- TiAl (space group P4/mmm), Cl trapped at a vacancy of Al, Cl next to 4 Ti and 4 Al: DFT (r2SCAN) (remark: run without spin, though r2SCAN would give the crystal moments) shortest chlorine-titanium distance 2.44 Å, shortest chlorine-aluminum distance 3.01 Å, Cl offset from the closest perfect-lattice Al position (a vacancy) 0.78 Å